Within HSE06 hybrid DFT, Cs2 S2 Te1 (Imm2) is found to have a calculated E$_{gap}$ of 1.85 eV. Ba1 Cu1 Si1 (P6$_3$/mmc) was studied in r2SCAN meta-GGA, where its calculated E$_{gap}$ equals 0.00 eV. Within HSE06 hybrid DFT, H4 Si5 (Imma) is found to have a calculated E$_{gap}$ of 2.02 eV. Cs1 P1 S2 Se2 Sr1 (Pnma) was studied in DD-r²SCANH with spin-orbit coupling, where its calculated E$_{gap}$ equals 4.10 eV.